With DFT-PBEsol, we obtain for Cd3Hg2Se5(11-20) surface (space group R3m) (film thickness 6.5 Å) an E_surf of 0.31 J/m².
Calculations on ScPdAuZn(110) surface (space group F-43m) (film thickness 6.8 Å) with DFT-PBEsol yield an E_surf of 1.28 J/m².
With DFT-r2SCAN, we obtain for the (001) surface of Cd3O2Cl2 (space group P21/c) (11.9 Å film) an E_surf of 0.69 J/m².
Calculations on Cd5SeTe4(100) surface (space group I-4m2) (film thickness 9.1 Å) with DFT-PBEsol yield an E_surf of 0.27 J/m².
Calculations on Ca2Mg3Y(110) surface (space group P4/mmm) (film thickness 5.4 Å) with HISS (remark: doubtful: it includes the strain energy of another functional's geometry) yield an E_surf of 0.70 J/m².
Calculations on the (100) surface of V8Ir (space group I4/mmm) (13.3 Å film) with r²SCAN+SOC (remark: doubtful: it includes the strain energy of another functional's geometry) yield an E_surf of 3.13 J/m².
With MACE-MPA-0 (machine-learned potential), we obtain for NiAgCu2(11-20) surface (space group R3m) (film thickness 5.3 Å) an E_surf of 1.22 J/m².
With PET-OMat-S+D3(BJ) (machine-learned potential), we obtain for orthorhombic EuI2(001) surface (space group Pbca) (film thickness 8.1 Å) an E_surf of 0.41 J/m².
With DFT-HSE06, we obtain for BaAuBiSe3(010) surface (space group P21/m) (film thickness 6.4 Å) (remark: doubtful: it includes the strain energy of another functional's geometry) an E_surf of 0.43 J/m².
With SOGGA, we obtain for BeZnGe2As4(100) surface (space group I-4) (film thickness 8.3 Å) (remark: doubtful: it includes the strain energy of another functional's geometry) an E_surf of 1.02 J/m².
With r²SCAN+SOC, we obtain for Ti2PtAgAl2(11-20) surface (space group P-6m2) (film thickness 6.6 Å) (remark: doubtful: it includes the strain energy of another functional's geometry) an E_surf of 1.78 J/m².
With DFT-PBEsol, we obtain for the (010) surface of Au3AgSn2 (space group Cmcm) (7.6 Å film) (remark: doubtful: the cells may differ in a second way, such as a distortion that only some of them made, so their differences needn't come from the stated change) an E_surf of 0.77 J/m².